Computed values

compound & space group & case & method & remark & result & experiment \\
\hline
HgPbCl₆ & R3̄ & - & DFT-PBEsol & - & shear modulus (Hill average) 6.55 GPa; Young's modulus (Hill average) 17.61 GPa; elastic constant C11 24.29 GPa; elastic constant C12 11.63 GPa; elastic constant C13 15.99 GPa & - \\
Sc₃Rh₂Ag & P4/mmm & - & MACE-MPA-0 (machine-learned potential) & - & elastic constant C44 42.82 GPa; Poisson's ratio (Hill average) 0.326; longitudinal speed of sound in a polycrystal 4.671 km/s; transverse speed of sound in a polycrystal 2.371 km/s; elastic Debye temperature 301.8 K & - \\
TaW₃Mo₄ & Pmmm & ε_biax = +0.75% in the (100) plane & DFT-r2SCAN & doubtful & energy relative to the unstrained cell 3.344 meV/atom & - \\
Ga₂Al₅P₇ & R3m & - & DFT-r2SCAN & - & formation energy -0.68 eV/atom & - \\
Nb2Ta3V & R-3m & - & r²SCAN+D3(BJ)-ATM & - & formation energy 0.11 eV/atom & - \\
ScTi₇ & P6̄m2 & - & DFT-r2SCAN & - & volume 18.0 Å³/atom & - \\
MgCd₃Te₄ & P4̄3m & - & DFT-PBEsol & - & volume 34.0 Å³/atom & - \\
TaNbRu₄Ni₂ & I4/mmm & - & DFT-r2SCAN & - & formation energy -0.26 eV/atom & - \\
In₃Ga₃SeS₂Te₃ & P1 & - & HSE06+D3 & - & volume 29.7 Å³/atom & - \\
CdHgS₂ & Pmc2₁ & - & AM05 & - & volume 25.4 Å³/atom & - \\
KNaZn2P2 & P4mm & - & DFT (LDA) & - & volume 19.7 Å³/atom & - \\
c-boron nitride & - & +1.2% uniaxial deformation along [001] & HISS & - & lowest optical phonon at the zone centre (negative if imaginary) 1097 cm⁻¹ & - \\
CdHe₂TiF₆ & Fm3̄m & - & DFT-r2SCAN & - & lowest optical phonon at the zone centre (negative if imaginary) 39.68 cm⁻¹; mean electronic relative permittivity 2.285; long-wavelength refractive index (mean over directions) 1.512; birefringence (extraordinary less ordinary index) 0.000 & - \\
monoclinic hafnium dioxide & P2₁/c & - & DFT-HSE06 & - & calculated band gap 5.66 eV & band gap 5.7 eV (monoclinic) \\
GaO & Immm & - & revTPSS & - & volume 13.6 Å³/atom & - \\
Zn₅S₂SeTe₂ & Cm & +2% biaxial (001) strain at constant perpendicular cell length & GW (G₀W₀@r²SCAN) & - & calculated band gap 2.14 eV & - \\
Ni₂Ga₂Sn & P3̄m1 & - & r²SCAN-L & - & volume 15.4 Å³/atom & - \\
ZnAsS₃ & C2/m & ε_biax = +1.5% in the (001) plane & HSE06+D3 & - & lattice constant a 6.164 Å; lattice constant b 10.68 Å; lattice constant c 6.882 Å; density 3.640 g/cm³; mean distance to the nearest neighbour 2.241 Å; shortest distance from Zn to its first shell of neighbours 2.579 Å & - \\
TaNiGa & F4̄3m & ε_biax = -2% in the (001) plane & DFT-r2SCAN & - & lowest optical phonon at the zone centre (negative if imaginary) 194.1 cm⁻¹ & - \\
Rb₄KH₅ & R3̄m & ε_biax = -1% in the (0001) plane & BEEF-vdW & - & energy relative to the unstrained cell 0.554 meV/atom; mean in-plane stress, positive in tension -0.262 GPa & - \\
La₄NiPt₃Si₄ & C2 & 0.5 GPa & DFT-r2SCAN & - & lattice constant a 6.005 Å; lattice constant b 14.43 Å; lattice constant c 6.005 Å; density 8.374 g/cm³; mean distance to the nearest neighbour 2.637 Å; shortest distance from Pt to its first shell of neighbours 2.448 Å & - \\
Hg₂Cu₃S₅ & R3m & - & vdW-DF3-opt1 & - & density of states within about 0.2 eV of the Fermi level 0.641 states/eV per atom & - \\
barium carbodiimide & R3̄m & - & DFT-HSE06 & - & calculated smallest direct gap 5.092 eV & - \\
Co₄Ti₃Ni & Im3̄m & - & DFT-PBEsol & - & volume 11.8 Å³/atom & - \\
LiAg3HfSe4 & P-43m & - & SevenNet-l3i5+D3(BJ) (machine-learned potential) & - & formation energy -0.61 eV/atom & - \\
BaAg₂Sn₂ & I4/mmm & +1.5% biaxial (100) strain at constant perpendicular cell length & PET-OMAD-S (machine-learned potential) & without LO-TO splitting & highest zone-center phonon 145 cm-1 & - \\
InAlSi₂ & P4/mmm & - & DFT (LDA) & - & density of states within about 0.2 eV of the Fermi level 0.452 states/eV per atom; mean Fermi velocity 9.876 10⁵ m/s & - \\
ZrAuIn & F4̄3m & - & DFT-r2SCAN & - & volume 22.6 Å³/atom & - \\
copper selenophosphate & I4̄2m & - & SCAN & doubtful: it includes the strain energy of another functional's geometry & formation energy -0.17 eV/atom & - \\
Y₂S₂Se & Immm & - & DFT-r2SCAN & - & hole mass (harmonic mean over directions) 0.703 m_e & - \\
RbVCl₆ & R3̄ & - & DFT-r2SCAN & without LO-TO splitting & highest zone-center phonon 347 cm-1 & - \\
BaPdCdGa & R3m & on the lattice of BaPdInGa & DFT-HSE06 & - & calculated band gap 0.00 eV & - \\